Calculated properties

- Ru (11-22) grain boundary with C at interstitial site 1: r2SCAN energy of segregation per defect -1.01 eV, excess volume Vex 0.290 Å, RA product 0.4211 fΩ m²
- Σ7 twist (111) grain boundary in Cu with its tight atom taken out, in a 2-fold cell: PET-MAD (a learned potential) energy of segregation per defect 0.0521 eV, grain boundary energy 0.613 J m⁻², excess volume Vex 0.228 Å
- a Σ5(310) grain boundary in Cu with C in hole 1 and C for its tight atom: PET-MAD (a learned potential) energy of segregation per defect -0.329 eV, grain boundary energy 0.423 J m⁻², excess volume Vex 0.678 Å
- Mo Σ3(112) with substitutional S at the expanded GB site: r2SCAN energy of segregation per defect -1.24 eV, grain boundary energy -0.95 J m⁻², excess volume Vex 0.987 Å, RA product 1.128 fΩ m²
- S-doped Ru (10-15) GB (model 2, expanded site and compressed site both substituted): PET-MAD (a learned potential) energy of segregation per defect -1.26 eV, grain boundary energy 0.495 J m⁻², excess volume Vex 1.02 Å
- S-segregated Σ11(113) GB of Cu (2× cell, interstitial position 1): PET-MAD (a learned potential) energy of segregation per defect 0.0476 eV, grain boundary energy 0.383 J m⁻², excess volume Vex 0.997 Å
- Mo Σ17(334) GB with interstitial B at site 1: PET-MAD (a learned potential) energy of segregation per defect -2.24 eV, grain boundary energy 0.562 J m⁻², excess volume Vex 0.375 Å